DFT results

We ran LAK on r2SCAN geometries on a Zn atom (neighbours O at 1.85, 1.96, 1.99 and 2.04 Å; nearest metal In at 3.08 Å; 3.91 Å from the defect) at interstitial H (charge 0; as H on metal; nearest metals Zn at 1.7 Å, Zn at 1.7 Å, Ga at 3.0 Å, Zn at 3.3 Å and In at 3.4 Å) in amorphous InGaZnO<sub>4</sub> with a low mass density of 5.53 g cm⁻³ (remark: a learned potential made the glass; the structure isn't a minimum in HSE06; the isotropic part lacks core polarization; this form is never the stable one in HSE06) and found that its isotropic ⁶⁷Zn hyperfine coupling constant is 11.0 MHz, its ⁶⁷Zn hyperfine principal value (smallest in magnitude) is 8.0 MHz, its intermediate-magnitude ⁶⁷Zn A-tensor principal component is 9.6 MHz and its largest-magnitude ⁶⁷Zn A-tensor principal component is 15.3 MHz.
We ran DFT-r2SCAN on a Zn atom (neighbours O at 1.86, 1.96 and 2.13 Å; H at 1.67 Å; nearest metal Ga at 2.68 Å; 1.67 Å from the defect) at interstitial H (charge 0; as H on metal; nearest metals Zn at 1.7 Å, Zn at 1.7 Å, Zn at 3.3 Å, Ga at 3.4 Å and In at 3.5 Å) in amorphous 1:1:4 indium-gallium-zinc oxide (remark: a learned potential made the glass; the structure isn't a minimum in HSE06; the isotropic part lacks core polarization; this form is never the stable one in HSE06) and found that its isotropic ⁶⁷Zn hyperfine coupling constant is -8.9 MHz, its ⁶⁷Zn hyperfine principal value (smallest in magnitude) is 7.6 MHz, its intermediate-magnitude ⁶⁷Zn A-tensor principal component is -12.4 MHz and its largest-magnitude ⁶⁷Zn A-tensor principal component is -21.9 MHz.
We ran LAK on r2SCAN geometries on a Zn atom (neighbours O at 1.93, 1.99, 2.01, 2.15 and 2.17 Å; nearest metal Zn at 2.76 Å; 2.98 Å from the defect) at an O vacancy holding one H (charge 0; as H on metal; the missing O was bonded to 3 Ga; nearest metals Ga at 1.8 Å, Ga at 1.9 Å, Ga at 2.3 Å, Zn at 3.1 Å and Zn at 3.2 Å) in non-crystalline Ga-Zn oxide of metal composition Ga:Zn = 1:1 (remark: not checked against measurements; a learned potential made the glass; the isotropic part lacks core polarization; this form is never the stable one in HSE06) and found that its isotropic ⁶⁷Zn hyperfine coupling constant is 11.2 MHz, its ⁶⁷Zn hyperfine principal value (smallest in magnitude) is 10.2 MHz, its intermediate-magnitude ⁶⁷Zn A-tensor principal component is 10.3 MHz and its largest-magnitude ⁶⁷Zn A-tensor principal component is 13.3 MHz.
We ran LAK on r2SCAN geometries on a Zn atom (neighbours O at 1.88, 1.93 and 1.99 Å; H at 1.61 Å; nearest metal In at 2.94 Å; 1.61 Å from the defect) at interstitial H (charge 0; as H on metal; nearest metals Zn at 1.6 Å, Zn at 1.7 Å, Zn at 1.9 Å, Zn at 3.2 Å and Zn at 3.2 Å) in amorphous In-Ga-Zn oxide (In:Ga:Zn = 2:1:3) (remark: a learned potential made the glass; the structure isn't a minimum in HSE06; the isotropic part lacks core polarization; this form is never the stable one in HSE06) and found that its isotropic ⁶⁷Zn hyperfine coupling constant is 28.0 MHz, its ⁶⁷Zn hyperfine principal value (smallest in magnitude) is 16.8 MHz, its intermediate-magnitude ⁶⁷Zn A-tensor principal component is 20.0 MHz and its largest-magnitude ⁶⁷Zn A-tensor principal component is 47.2 MHz.
When a Zn atom (neighbours O at 1.92, 1.93, 1.99 and 2.08 Å; nearest metal Zn at 2.84 Å; 4.91 Å from the defect) at an O vacancy holding one H (charge 0; as H on metal; the missing O was bonded to 1 Ga and 3 Zn; nearest metals Ga at 1.8 Å, Zn at 1.9 Å, Zn at 2.4 Å, Zn at 2.7 Å and Ga at 2.9 Å) in amorphous 1:3:6 indium-gallium-zinc oxide is calculated with HSE06 on r2SCAN geometries (remark: not checked against measurements; a learned potential made the glass; it may ionize in a larger cell; the isotropic part lacks core polarization; this form is never the stable one in HSE06), the isotropic ⁶⁷Zn hyperfine coupling constant is 22.6 MHz, the ⁶⁷Zn hyperfine principal value (smallest in magnitude) is 21.5 MHz, the intermediate-magnitude ⁶⁷Zn A-tensor principal component is 21.9 MHz and the largest-magnitude ⁶⁷Zn A-tensor principal component is 24.2 MHz.
We ran DFT-r2SCAN on a Zn atom (neighbours O at 1.98, 2.03, 2.08, 2.15 and 2.49 Å; nearest metal Zn at 2.91 Å; 3.92 Å from the defect) at an O vacancy (charge +1; the missing O was bonded to 1 In, 1 Ga and 2 Zn; nearest metals Ga at 1.6 Å, In at 2.1 Å, Zn at 2.2 Å, Zn at 2.9 Å and Zn at 2.9 Å) in amorphous 5:1:6 indium-gallium-zinc oxide (remark: not checked against measurements; a learned potential made the glass; it may ionize in a larger cell; the isotropic part lacks core polarization; this form is never the stable one in HSE06) and found that its isotropic ⁶⁷Zn hyperfine coupling constant is 16.0 MHz, its ⁶⁷Zn hyperfine principal value (smallest in magnitude) is 14.7 MHz, its intermediate-magnitude ⁶⁷Zn A-tensor principal component is 15.4 MHz and its largest-magnitude ⁶⁷Zn A-tensor principal component is 17.8 MHz.
We ran HSE06 on r2SCAN geometries on a Zn atom (neighbours O at 1.89, 1.91 and 2.01 Å; nearest metal Zn at 2.76 Å; 2.25 Å from the defect) at an O vacancy (charge +1; the missing O was bonded to 1 Ga and 3 Zn; nearest metals Ga at 1.6 Å, Zn at 2.3 Å, Zn at 2.4 Å, Zn at 2.5 Å and Ga at 3.5 Å) in non-crystalline Ga-Zn oxide of metal composition Ga:Zn = 1:2 (remark: not checked against measurements; a learned potential made the glass; the isotropic part lacks core polarization; this form is never the stable one in HSE06) and found that its isotropic ⁶⁷Zn hyperfine coupling constant is 95.0 MHz, its ⁶⁷Zn hyperfine principal value (smallest in magnitude) is 86.0 MHz, its intermediate-magnitude ⁶⁷Zn A-tensor principal component is 89.0 MHz and its largest-magnitude ⁶⁷Zn A-tensor principal component is 111 MHz.
When a Zn atom (neighbours O at 1.93, 1.95 and 2.06 Å; H at 1.71 Å; nearest metal Zn at 2.82 Å; 1.71 Å from the defect) at an O vacancy holding two H (charge +1; as two H on metals; the missing O was bonded to 2 In and 1 Zn; nearest metals Zn at 1.8 Å, In at 2.1 Å, In at 2.2 Å, In at 3.2 Å and In at 3.4 Å) in non-crystalline In-Zn oxide of metal composition In:Zn = 1:1 is calculated with LAK on r2SCAN geometries (remark: a learned potential made the glass; the structure isn't a minimum in HSE06; the isotropic part lacks core polarization; this form is never the stable one in HSE06), the isotropic ⁶⁷Zn hyperfine coupling constant is -1.2 MHz, the ⁶⁷Zn hyperfine principal value (smallest in magnitude) is -4.6 MHz, the intermediate-magnitude ⁶⁷Zn A-tensor principal component is -13.9 MHz and the largest-magnitude ⁶⁷Zn A-tensor principal component is 14.9 MHz.
When the metal with the most spin at interstitial H (charge 0; with a neutral H atom or a hole on O) in non-crystalline In-Zn oxide of metal composition In:Zn = 1:3 is calculated with HSE06 on r2SCAN geometries (remark: a learned potential made the glass; the isotropic part lacks core polarization; such forms are almost never the stable ones; some sites aren't minima in HSE06; most sites ionize in HSE06), the isotropic ⁶⁷Zn hyperfine coupling (mean over 11 sites where that is Zn) is -36.0 MHz, the isotropic ⁶⁷Zn hyperfine coupling (lowest of 11 sites where that is Zn) is -91.0 MHz, the isotropic ⁶⁷Zn hyperfine coupling (highest of 11 sites where that is Zn) is 33.0 MHz and the scatter (1σ) of the isotropic ⁶⁷Zn hyperfine coupling (over 11 sites where that is Zn) is 32 MHz.
When a Zn atom (neighbours O at 1.85, 1.93 and 1.96 Å; nearest metal Ga at 2.73 Å; 2.16 Å from the defect) at an O vacancy (charge +1; the missing O was bonded to 4 Zn; nearest metals Zn at 1.8 Å, Zn at 2.0 Å, Zn at 2.2 Å, Zn at 2.7 Å and Zn at 3.6 Å) in non-crystalline Ga-Zn oxide of metal composition Ga:Zn = 1:5 is calculated with DFT-r2SCAN (remark: not checked against measurements; a learned potential made the glass; the isotropic part lacks core polarization; this form is never the stable one in HSE06), the isotropic ⁶⁷Zn hyperfine coupling constant is 16.2 MHz, the ⁶⁷Zn hyperfine principal value (smallest in magnitude) is 12.8 MHz, the intermediate-magnitude ⁶⁷Zn A-tensor principal component is 15.0 MHz and the largest-magnitude ⁶⁷Zn A-tensor principal component is 20.9 MHz.
When a Zn atom (neighbours O at 1.94, 1.95 and 1.99 Å; nearest metal Ga at 2.94 Å; 1.75 Å from the defect) with the most spin in its sphere at an O vacancy (charge +1; the missing O was bonded to 1 In and 2 Zn; nearest metals Zn at 1.7 Å, Zn at 2.2 Å, In at 2.2 Å, Zn at 2.8 Å and In at 3.2 Å) in amorphous In-Ga-Zn oxide (In:Ga:Zn = 1:1:2) is calculated with LAK on r2SCAN geometries (remark: not checked against measurements; a learned potential made the glass; it may ionize in a larger cell; the isotropic part lacks core polarization; this form is never the stable one in HSE06), the isotropic ⁶⁷Zn hyperfine coupling constant is 299 MHz, the ⁶⁷Zn hyperfine principal value (smallest in magnitude) is 289 MHz, the intermediate-magnitude ⁶⁷Zn A-tensor principal component is 292 MHz and the largest-magnitude ⁶⁷Zn A-tensor principal component is 317 MHz.
We ran DFT-r2SCAN on a Zn atom (neighbours O at 1.95, 1.97, 1.98 and 2.03 Å; H at 1.67 Å; nearest metal In at 3.04 Å; 1.67 Å from the defect) at interstitial H (charge 0; as H on metal; nearest metals Zn at 1.7 Å, Zn at 2.3 Å, Ga at 2.9 Å, Ga at 3.2 Å and Ga at 3.3 Å) in amorphous 3:2:1 indium-gallium-zinc oxide (remark: a learned potential made the glass; the structure isn't a minimum in HSE06; the isotropic part lacks core polarization; this form is never the stable one in HSE06) and found that its isotropic ⁶⁷Zn hyperfine coupling constant is -25.7 MHz, its ⁶⁷Zn hyperfine principal value (smallest in magnitude) is 1.3 MHz, its intermediate-magnitude ⁶⁷Zn A-tensor principal component is -27.1 MHz and its largest-magnitude ⁶⁷Zn A-tensor principal component is -51.3 MHz.
We ran LAK on r2SCAN geometries on a Zn atom (neighbours O at 1.93, 1.99 and 2.02 Å; nearest metal In at 2.80 Å; 1.91 Å from the defect) at an O vacancy (charge +1; the missing O was bonded to 4 Zn; nearest metals Zn at 1.9 Å, Zn at 1.9 Å, Zn at 2.0 Å, Zn at 2.4 Å and Zn at 3.4 Å) in amorphous In-Zn oxide (In:Zn = 1:2) (remark: not checked against measurements; a learned potential made the glass; it may ionize in a larger cell; the isotropic part lacks core polarization; this form is never the stable one in HSE06) and found that its isotropic ⁶⁷Zn hyperfine coupling constant is 99.0 MHz, its ⁶⁷Zn hyperfine principal value (smallest in magnitude) is 93.0 MHz, its intermediate-magnitude ⁶⁷Zn A-tensor principal component is 95.0 MHz and its largest-magnitude ⁶⁷Zn A-tensor principal component is 109 MHz.
When a Zn atom (neighbours O at 1.93, 1.96, 1.97 and 2.02 Å; nearest metal Zn at 2.97 Å; 2.41 Å from the defect) at interstitial H (charge 0; as H on metal; nearest metals Zn at 1.7 Å, Zn at 1.7 Å, Zn at 2.4 Å, Zn at 2.5 Å and Zn at 2.9 Å) in non-crystalline In-Zn oxide of metal composition In:Zn = 1:5 is calculated with LAK on r2SCAN geometries (remark: a learned potential made the glass; the structure isn't a minimum in HSE06; the isotropic part lacks core polarization; this form is never the stable one in HSE06), the isotropic ⁶⁷Zn hyperfine coupling constant is -8.4 MHz, the ⁶⁷Zn hyperfine principal value (smallest in magnitude) is -7.5 MHz, the intermediate-magnitude ⁶⁷Zn A-tensor principal component is -7.8 MHz and the largest-magnitude ⁶⁷Zn A-tensor principal component is -10.0 MHz.
We ran LAK on r2SCAN geometries on a Zn atom (neighbours O at 1.97, 2.01, 2.03 and 2.18 Å; nearest metal Ga at 2.98 Å; 2.59 Å from the defect) at interstitial H (charge 0; as H on metal; nearest metals Ga at 1.9 Å, Zn at 2.6 Å, Ga at 2.7 Å, Ga at 2.8 Å and In at 2.9 Å) in amorphous 2:1:1 indium-gallium-zinc oxide (remark: a learned potential made the glass; the isotropic part lacks core polarization; this form is never the stable one in HSE06) and found that its isotropic ⁶⁷Zn hyperfine coupling constant is -9.6 MHz, its ⁶⁷Zn hyperfine principal value (smallest in magnitude) is -9.3 MHz, its intermediate-magnitude ⁶⁷Zn A-tensor principal component is -9.7 MHz and its largest-magnitude ⁶⁷Zn A-tensor principal component is -9.8 MHz.
When a Zn atom (neighbours O at 1.86 and 1.89 Å; nearest metal Ga at 2.79 Å; 1.39 Å from the defect) at an O vacancy holding one H (charge 0; as H on metal; the missing O was bonded to 2 Ga and 1 Zn; nearest metals Zn at 1.4 Å, Ga at 1.9 Å, Ga at 2.3 Å, Zn at 3.1 Å and Zn at 3.7 Å) in amorphous In-Ga-Zn oxide (In:Ga:Zn = 1:3:2) is calculated with LAK on r2SCAN geometries (remark: not checked against measurements; a learned potential made the glass; the isotropic part lacks core polarization; this form is never the stable one in HSE06), the isotropic ⁶⁷Zn hyperfine coupling constant is 171 MHz, the ⁶⁷Zn hyperfine principal value (smallest in magnitude) is 157 MHz, the intermediate-magnitude ⁶⁷Zn A-tensor principal component is 165 MHz and the largest-magnitude ⁶⁷Zn A-tensor principal component is 191 MHz.